First-principles data

Q: What does r²SCANh give for triclinic CuMg23Mo7ReN32 (No. 1)?
A: The theoretical band gap is 2.1 eV.

Task: estimate the r²SCAN+rVV10 result for In3AsSe6 (P-1) (no spin).
Answer: theoretical band gap 0.6 eV

Q: What does r²SCAN+rVV10 give for tetragonal KBa5Sc4Sn4 (No. 123)?
A: The theoretical band gap is 0.0 eV.

Q: What does DFT-HSE06 give for orthorhombic CdIn2SnN4 (No. 26)?
A: The theoretical band gap is 0.7 eV.

Q: What does DFT-HSE06 give for Mg6GeO8 (Fm-3m)?
A: The theoretical band gap is 6.2 eV.

Q: What does DFT-r2SCAN give for orthorhombic AlRhF6 (No. 74)?
A: The theoretical band gap is 1.8 eV.

Q: What does DFT-HSE06 give for Ba2BiI (R-3m)?
A: The theoretical band gap is 1.5 eV.

Q: What does DFT-HSE06 give for rhombohedral Hf2GeTe2 (No. 166)?
A: The theoretical band gap is 0.0 eV.

Task: estimate the DFT-HSE06 result for rhombohedral NaY2F7 (No. 166).
Answer: theoretical band gap 9.3 eV

Q: What does r²SCAN+rVV10 give for trigonal CsNaLiSb (No. 164)?
A: The theoretical band gap is 0.8 eV.

Task: estimate the DFT-HSE06 result for ScInSe3 (Cmc21).
Answer: theoretical band gap 1.3 eV

Task: estimate the DFT-HSE06 result for rhombohedral Sr2BiAlO6 (No. 148).
Answer: theoretical band gap 2.5 eV